Simulation summary

According to DFT-HSE06, Hf substituting for Si next to an interstitial F atom (Hf_Si–F_i) in α-quartz silicon dioxide (P3221, No. 154) (total magnetization (μB): 0 for q = +1, 1 for q = 0, metastable minimum for q = 0) (remark: it has rearranged away from the named sites; the same atoms are lower as another defect; such values missed their lab check) has a Franck–Condon relaxation energy in charge state 0 after a vertical transition from charge state +1 of 6.71 eV.

At the ωB97X-D3(BJ) level, the bimolecular oxidative-addition reaction between MoI4(g) and CH4(g) producing MoH(CH3)I4(g) shows an atomic charge of Mo in the first reactant from Hirshfeld population analysis of 0.34 e, a reacting C-H bond distance in reactant 2 of 1.10 Å, a Mayer bond order (MBO) of the reactive C–H bond in the second reactant of 1.00 and a Hirshfeld atomic charge q(C) in the second reactant of -0.17 e.

According to DFT-HSE06, Cl substituting for O next to F substituting for O (Cl_O–F_O) in sapphire (aluminium oxide) (charge +1, spin 1/2, about C1 symmetry, nucleus: O with 4 Al at 1.77 to 2.20 Å, 2.2 Å from the atom with the most spin) (remark: this charge is never the stable one) has a Fermi contact hyperfine coupling a_iso of ¹⁷O of -137 MHz, a ¹⁷O anisotropic hfi parameter (A∥ − a)/2 of -13.5 MHz, a nuclear quadrupole coupling constant of ¹⁷O of -2.44 MHz, a nuclear quadrupole coupling asymmetry η of 0.59, a spin-up minus spin-down electron count in the atom's Voronoi cell of 0.103 electrons and a spin-up minus spin-down s occupation in the atom's PAW sphere of 0.014 electrons.

According to r2SCAN with half a core hole, an O atom (neighbours Ga at 1.87 Å (which has 4 O), Ga at 1.88 Å (4 O), Ga at 1.90 Å (4 O)) in a-In-Ga-O (cation ratio In:Ga = 1:5) (defect-free melt-quenched model 3, after rearrangement to a lower-energy configuration, 1 eV broadening, energies calibrated against the measured peak of ZnO) (remark: such values missed their lab check; a learned potential made the glass) has an onset energy of the oxygen K-edge NEXAFS spectrum at the 0.25 Mb level of 533.15 eV, a normalized first moment of the O K-edge XAS spectrum over 528–548 eV of 539.17 eV, a position of the 1st of 2 absorption peaks at the O K edge of 536.2 eV and an O K-edge photoabsorption peak location (no. 2 of 2) of 538.3 eV.

According to DFT-PBEsol, a single adatom of W on Cu(100) with one quarter of its top-layer sites taken by Ti (remark: the same calculation in r2SCAN+rVV10 missed its lab check on metal adatoms; the adatom is metastable, as it's lower once it enters or rearranges the surface; the added element's arrangement is assumed) has an adsorption energy referenced to the isolated gas-phase atom (negative if bound) of -5.744 eV.

At the r2SCAN molecular dynamics level, the recoil ejection of Al from the surface of bare (10-10)-oriented AlN surface (Al held by 3 Al-N bonds to the surface, 0.21 Å below the outermost atom, knocked at 25° to the outward normal with a random open azimuth, 15.51 eV recoil, single trajectory, 0.93 nm² slab cell, 0 K) shows a height of the Al atom above its initial position at 55.62 fs of 3.56 Å, a height of the Al atom above its initial position at 67.84 fs of 4.02 Å and a height of the Al atom above its initial position at 83.01 fs of 4.50 Å.

According to DFT-r2SCAN, an interstitial Ag atom (Ag_i) in rhombohedral perovskite lanthanum aluminum oxide (most stable configuration on the diffusion path) (remark: rough, as the host's stress is far from linear; the supercell may bias an open shell's anisotropy; depends on the cell's size; not checked against measurements) has an algebraically smallest eigenvalue of Pij, the elastic dipole tensor, in the +2 charge state with EF at the valence-band edge (positive if the crystal expands) of 23.0 eV, an elastic dipole P_mid (intermediate eigenvalue, positive for outward expansion of the crystal), charge +2, EF = VBM of 25.2 eV and a largest elastic dipole eigenvalue at charge +2, Fermi energy at the valence-band maximum (positive if the lattice expands) of 41.2 eV.

At the DD-r2SCAN + one-dimensional multiphonon theory with HSE06 coupling level, Ca substituting for Ga next to Mn substituting for Ga (Ca_Ga–Mn_Ga) in wurtzite gallium(III) nitride (P63mc, No. 186) (M_tot = 4 μ_B at q = -1, M_tot = 5 μ_B at q = -2) (remark: the pair isn't bound at some charges; other routes probably dominate; such values missed their lab check badly, and real capture can be far faster) shows a σn (direct multiphonon, 300 K, q = -1) of 2.8e-19 cm².

At the HSE06-D3(BJ) on r2SCAN+rVV10 geometries level, a bilayer of GaSe-type GaInSe2 (Se-Ga-In-Se from the bottom) in AbbA CbbC stacking (stacking notation starts at the bottom, capitals mark anions) (remark: not checked against measurements; sensitive to the layer spacing, which this method didn't relax) shows an energy vs. the AbbA BaaB stacking of -5.72 meV per unit cell.

According to PBEsol on HSE06 geometries, N on O's site with added H (charge +3; spin moment 1 μB; 5.8 Å into the amorphous InGaZn4O7 from the interface; nearest its centre are H at 1.7 Å, N at 1.7 Å and In at 1.7 Å) in a stack of amorphous Al2O3 on amorphous InGaZn4O7 (remark: atoms' shifts narrowly missed their lab check; one small model of the interface; includes a wider rearrangement of the stack; atoms move off their sites) has a change in initial-state In 3d binding energy caused by the defect at one atom 1.7 Å from its centre of 0.22 eV, a change in initial-state O 1s binding energy caused by the defect at one atom 1.7 Å from its centre of 1.21 eV, a change in initial-state Zn 2p binding energy caused by the defect at one atom 2.4 Å from its centre of 1.08 eV, a change in initial-state O 1s binding energy caused by the defect at one atom 2.4 Å from its centre of 0.13 eV, a change in initial-state O 1s binding energy caused by the defect at one atom 2.5 Å from its centre of 0.48 eV and a change in initial-state O 1s binding energy caused by the defect at one atom 2.7 Å from its centre of 2.68 eV.

At the rev-vdW-DF2 level, the reaction TiCpCl* → TiCl* + (Cp)* on Si/Ti-terminated C54-TiSi2(131) (axes a < b < c) (remark: the saddle has no imaginary mode on a rigid slab; the surface itself rearranges; DFT didn't follow the whole path) shows a dTS(Ti-C), breaking bond of 3.46 Å, a net Bader charge of the adsorbate at the transition state of 0.01 e and a zero-point vibrational energy correction to the forward reaction barrier of 0.00 eV.

According to DFT-r2SCAN, Y substituting for Ge next to an interstitial H atom (Y_Ge–H_i) in hexagonal germanium oxide (charge 0, C1 symmetry, local vibrational mode: the 2nd highest of 4, a bend or wag of H across its bond to O) has a proportion of the vibrational mode's kinetic energy localised on the hydrogen of the defect of 0.91, a mode kinetic energy fraction on O at 0.98 Å from the defect's H of 0.07 and a polar angle θ of the displacement relative to c (defect H) of 71 degrees.

According to PBEsol ΔSCF on r2SCAN+rVV10 geometries, a surface Hf atom (bonded to 6 O, and to P of the adsorbate; 1.1 Å below the adsorbate-free surface's top heavy atom) beside intact adsorbed PH3 on hydroxylated m-HfO2(001) at a bridging OH coverage of 7.6 nm⁻² (coverage 0.95 × 10¹⁴ cm⁻²) (remark: its lab check passed, but had no case like this; its calibration, in a metal, may not carry over; less sure for a transition metal in a compound) has a BE(Hf 4f7/2) relative to E_vac of the surface prior to adsorption (single-line experimental calibration) of 20.99 eV.

According to ωB97M-V/SMD//B3LYP-D4, In–As bond cleavage in In(OH)2(H2O)-AsH2 (a cluster model of InAs) by HF2⁻ in aqueous solution (microsolvated by 3 extra waters, 1 mol/L etchant, metal binds the entering ligand first) (remark: this method missed its lab check; the vibrations don't confirm a saddle; includes the metal's uptake of water; the metal may hold too few waters) has a relative electronic energy of TS4 (In–As bond breaking, separated reactants set to zero) of -50.8 kJ/mol.

According to DFT-r2SCAN, N-doped amorphous Ga-Zn-O (one N_O, Ga:Zn = 1:1) (charge 0, with N bonded to Ga at 1.90 Å, Ga at 1.91 Å, Zn at 2.07 Å, Zn at 2.24 Å) (remark: a learned potential made the glass) has a q_Bader of that N of -1.25 e.

According to RPBE on rescaled r2SCAN geometries, C trapped at a vacancy of Si in TaSi2 (P6222) (C next to 5 Si and 5 Ta, including the vacancy's formation, C taken from CH4 with release of H2, removed Si referred to the pure element) (remark: not checked against measurements) has a solution energy E_sol excluding zero-point energy of 4.71 eV and an energy of solution corrected for zero-point vibrations using r2SCAN frequencies of 4.11 eV.

At the HSE06-D3//r2SCAN+rVV10 level, trisilylamine adsorbed on clean GaAs(110) (intact molecule, surface coverage 0.74 nm^-2) (remark: the same calculation in r2SCAN+rVV10 missed its lab check) shows an energy of adsorption, negative when adsorption is favorable of -1.08 eV.

At the harmonic transition-state theory on optB88-vdW//rev-vdW-DF2 level, O loss from adsorbed HCHO to give CH2* and O* on Rh(111) after preadsorption of 1.9 C5H5 per nm² (surface cell area 1.57 nm²) (remark: the same calculation in rev-vdW-DF2 missed its lab check on clean surfaces' barriers) shows a base-10 logarithm of the forward reaction rate constant in s⁻¹ at 200 °C of 2.3, a base-10 logarithm of the forward reaction rate constant in s⁻¹ at 300 °C of 4.2, a base-10 logarithm of the forward reaction rate constant in s⁻¹ at 400 °C of 5.6 and a log10(k_rev/s⁻¹) at 300 °C, per site at unit coverages of 1.8.

According to r2SCAN+rVV10, a cluster of 2 In atoms on a single layer of 1T-PtSe2 (lowest total energy among the structures sampled, no cluster-surface reaction) (remark: this method missed its lab check) has a cluster binding energy per atom vs. separated adatoms on the surface (positive = bound) of 0.01 eV, an E_detach (one atom to an isolated adatom) of 0.02 eV and an Eb/n relative to isolated gas-phase atoms (positive = bound) of 1.83 eV.

At the PBEsol on HSE06 geometries level, Al on Si's site next to a vacancy of C in 3C-SiC (F-43m) (3C polytype, charge 0, spin 1/2, about Cs symmetry, nucleus: C with 4 Si at 1.88 to 1.90 Å, 1.9 Å from the atom with the most spin) (remark: another electronic state than HSE06's) shows a ¹³C Fermi contact term a of 24.2 MHz, a ¹³C anisotropic hyperfine parameter b (A∥ = a + 2b) of 0.20 MHz and a spin-up minus spin-down electron count in the atom's Voronoi cell of 0.007 electrons.

At the harmonic transition-state theory on optB88-vdW//rev-vdW-DF2 level, the decomposition of H2O* to OH* + H* on the (321) surface of molybdenum precovered with ethylbenzene at 1.2 molecules per square nanometer (1.67 nm² cell, PhEt: ethylbenzene) (remark: the same calculation in rev-vdW-DF2 missed its lab check on clean surfaces' barriers; any barrier to entering the layer is left out) shows a log10 of the reactive sticking probability at 300 °C, assuming no blocking by the layer of 0.0.

At the harmonic transition-state theory on rev-vdW-DF2 level, the reaction Ru(dmbd)(CO)3* → Ru(dmbd)(CO)2* + CO* on Ru(10-15) precovered with 5.9 O per nm² (1.69 nm² cell, dmbd: 2,3-dimethylbutadiene) (remark: this method missed its lab check on clean surfaces' barriers; the search may have missed a lower arrangement of the layer; may be too fast, as any rise to the separated fragments isn't counted) shows a base-10 logarithm of the forward reaction rate constant in s⁻¹ at 200 °C of 11.9, a base-10 logarithm of the forward reaction rate constant in s⁻¹ at 300 °C of 12.1, a base-10 logarithm of the forward reaction rate constant in s⁻¹ at 400 °C of 12.3 and a log10 of the reactive sticking probability at 300 °C, assuming no blocking by the layer of 0.0.

At the DFT (LDA) level, wurtzite AlN with 16.7% Zn and 16.7% Hf on the cation sublattice ((0001) epitaxial film, biaxial strain of -1%, alloy modelled by one Al32Zn8Hf8N48 SQS, spatially uniform P reversal passing through hexagonal BN-like layers) (remark: the same calculation in r2SCAN+rVV10 missed its lab check; real films switch at far lower fields) shows an Ec,int from the path's maximum slope, forward direction of 30.4 MV/cm and an intrinsic coercive field for backward switching, from the steepest slope of the energy path of 30.4 MV/cm.

At the LAK on r2SCAN geometries level, a Ga atom (bonded to 4 O; to 5 O without the defect; 2.38 Å from the defect) at an O vacancy (charge +2; the missing O was bonded to 3 Ga; nearest metals Ga at 1.9 Å, Ga at 2.1 Å, Ga at 2.4 Å, Ga at 3.5 Å and Ga at 3.5 Å) in Ga2O3 with an amorphous structure (remark: such values missed their lab check; a learned potential made the glass) shows a ⁷¹Ga quadrupole coupling C_Q (eQV_zz/h) of 33.9 MHz.